Computed values

r²SCAN run on Au1 Ga1 Mg4 (I422, #97) finished: density of states within about 0.2 eV of the Fermi energy = 0.334 states/eV per atom
r²SCAN run on C2 Mo1 V2 (R-3m, #166) finished: density of states within about 0.2 eV of the Fermi energy = 0.715 states/eV per atom, ħω_p (directional average) = 5.583 eV, basal-plane Drude plasma energy ħω_p = 5.468 eV, Drude ħω_p (c-axis component) = 5.807 eV, directionally averaged resistivity–mean free path product = 6.838 10⁻¹⁶ Ω m², ρ0λ within the basal plane = 7.041 10⁻¹⁶ Ω m²
OFR2 run on HfSnSe2Te2 (P-3m1) finished: density of states within about 0.2 eV of the Fermi energy = 0.148 states/eV per atom
r2SCAN+rVV10 run on Cr3 Mn1 Ta2 (R-3m, #166) finished: density of states within about 0.2 eV of the Fermi energy = 1.220 states/eV per atom
HSEsol run on Al1 Nb2 Ru3 (P4/mmm, #123) finished: density of states within about 0.2 eV of the Fermi energy = 0.412 states/eV per atom
revTPSS run on NiAs-type PtSn (P6_3/mmc, #194) finished: density of states within about 0.2 eV of the Fermi energy = 0.352 states/eV per atom, mean Fermi speed = 10.11 10⁵ m/s
LDA run on Ni5 Pt1 (P-6m2, #187), biaxial ε∥ = +0.75%, (0001) plane finished: density of states within about 0.2 eV of the Fermi energy = 1.978 states/eV per atom, spin polarization near the Fermi level = -79.74 %, highest spin moment of any atom = 0.654 Bohr magnetons, energy difference ΔE with respect to the unstrained lattice = 1.440 meV/atom, average in-plane normal stress (+ tensile, − compressive) = 2.984 GPa
PBEsol run on Pd5Sn (C2/m), -1.5% biaxial strain in the (010) plane finished: density of states within about 0.2 eV of the Fermi energy = 0.658 states/eV per atom, energy difference ΔE with respect to the unstrained lattice = 3.979 meV/atom, average in-plane normal stress (+ tensile, − compressive) = -3.105 GPa
r²SCAN run on C1 In1 Ti2 (P6_3/mmc, #194), under biaxial strain of +3.6% in the (10-10) plane, other dimensions fixed finished: density of states within about 0.2 eV of the Fermi energy = 0.310 states/eV per atom, average in-plane normal stress (+ tensile, − compressive) = 10.08 GPa
HSE06+D3(BJ) run on Se1 Te1 Ti1 (P-3m1, #164) finished: density of states within about 0.2 eV of the Fermi energy = 0.288 states/eV per atom
r2SCAN-L run on Mg3 S4 Sn1 (P4/mmm, #123) finished: density of states within about 0.2 eV of the Fermi energy = 0.019 states/eV per atom
HSE06 run on C1 Ge1 Si2 (P3m1, #156) finished: density of states within about 0.2 eV of the Fermi energy = 0.144 states/eV per atom
PBEsol run on BaRuTe (P-6m2) finished: density of states within about 0.2 eV of the Fermi energy = 1.139 states/eV per atom, ħω_p (directional average) = 4.330 eV, basal-plane Drude plasma energy ħω_p = 5.262 eV, Drude ħω_p (c-axis component) = 0.929 eV, directionally averaged resistivity–mean free path product = 12.07 10⁻¹⁶ Ω m², ρ0λ within the basal plane = 8.195 10⁻¹⁶ Ω m²
optB86b-vdW run on C1 Mg2 N1 V4 (P-3m1, #164) finished: density of states within about 0.2 eV of the Fermi energy = 0.613 states/eV per atom
HSE06 run on Pd3 Zn1 (I4/mmm, #139) finished: density of states within about 0.2 eV of the Fermi energy = 0.360 states/eV per atom, mean Fermi speed = 3.685 10⁵ m/s
LDA run on Nb1 Pd4 (I4/m, #87) finished: density of states within about 0.2 eV of the Fermi energy = 0.799 states/eV per atom
PBEsol run on Mo1 Ni2 (Cmcm, #63) finished: density of states within about 0.2 eV of the Fermi energy = 0.558 states/eV per atom, Hill shear modulus = 97.06 GPa, VRH Young's modulus = 259.2 GPa, ħω_p (directional average) = 3.679 eV, directionally averaged resistivity–mean free path product = 13.01 10⁻¹⁶ Ω m², Hill-averaged Poisson ratio = 0.335
rVV10 run on iron(II) sulfide (P4/nmm, #129), +1% uniaxial deformation along [100] finished: density of states within about 0.2 eV of the Fermi energy = 0.548 states/eV per atom, mean Fermi speed = 2.972 10⁵ m/s, energy difference ΔE with respect to the unstrained lattice = 0.415 meV/atom, axial stress under uniaxial loading (tensile positive) = 0.906 GPa
r²SCAN run on BaNi2Cd (R-3m), on the lattice of BaRh2Cd finished: density of states within about 0.2 eV of the Fermi energy = 0.726 states/eV per atom, mean Fermi speed = 4.384 10⁵ m/s
PBEsol run on In2 Rh1 (Cmc2_1, #36) finished: density of states within about 0.2 eV of the Fermi energy = 0.424 states/eV per atom, Hill shear modulus = 32.15 GPa, VRH Young's modulus = 86.68 GPa, Hill-averaged Poisson ratio = 0.348, aggregate compressional wave velocity VP = 4.035 km s⁻¹, speed of sound (shear waves, polycrystal) = 1.948 km s⁻¹
PBEsol+SOC run on dimanganese arsenide (P4/nmm, #129) finished: density of states within about 0.2 eV of the Fermi energy = 0.612 states/eV per atom, highest spin moment of any atom = 2.882 Bohr magnetons, maximum on-site orbital magnetic moment (absolute value) = 0.023 Bohr magnetons [expt.: ordered moment = 3.5 μB (Cu2Sb (C38) type, for Mn, 298 K, B site, neutron diffraction)]
LDA run on In1 N1 Sc2 Zn1 (P4/mmm, #123), at the lattice parameters of MgSc2InN finished: density of states within about 0.2 eV of the Fermi energy = 0.382 states/eV per atom
MS2 run on Ag1 Al1 Sr2 (P4/mmm, #123) (remark: doubtful) finished: density of states within about 0.2 eV of the Fermi energy = 0.748 states/eV per atom
r²SCAN run on InGaBi2 (Pmm2), on the lattice of InGaSb2 finished: density of states within about 0.2 eV of the Fermi energy = 0.365 states/eV per atom, mean Fermi speed = 10.89 10⁵ m/s
SCAN+rVV10 run on In1 Ni4 Y1 (F-43m, #216) finished: density of states within about 0.2 eV of the Fermi energy = 0.671 states/eV per atom
HISS run on Cu2Al (P-3m1) finished: density of states within about 0.2 eV of the Fermi energy = 0.159 states/eV per atom
AM05 run on LiTiZnGa (Pmmm) finished: density of states within about 0.2 eV of the Fermi energy = 0.512 states/eV per atom, mean Fermi speed = 4.050 10⁵ m/s
HSE06 run on C4 Nb1 Ta1 Ti2 (Pmmm, #47) finished: density of states within about 0.2 eV of the Fermi energy = 0.213 states/eV per atom
PBEsol run on Ba1 Cu2 Ge2 Lu1 (P-3m1, #164) finished: density of states within about 0.2 eV of the Fermi energy = 0.420 states/eV per atom, Hill shear modulus = 44.50 GPa, VRH Young's modulus = 110.5 GPa, elastic modulus C11 = 157.6 GPa, elastic modulus C12 = 36.47 GPa, elastic modulus C13 = 39.89 GPa
PBEsol+SOC run on Ge2 Hg1 Pd1 Y1 (I-4m2, #119), at the lattice parameters of YPdZnGe2 finished: density of states within about 0.2 eV of the Fermi energy = 0.213 states/eV per atom
r²SCAN run on Mo1 Si1 Ti1 (Ima2, #46) finished: density of states within about 0.2 eV of the Fermi energy = 0.639 states/eV per atom, ħω_p (directional average) = 2.405 eV, directionally averaged resistivity–mean free path product = 24.56 10⁻¹⁶ Ω m²
r2SCAN-L run on B3 Nb2 (Imm2, #44) finished: density of states within about 0.2 eV of the Fermi energy = 0.509 states/eV per atom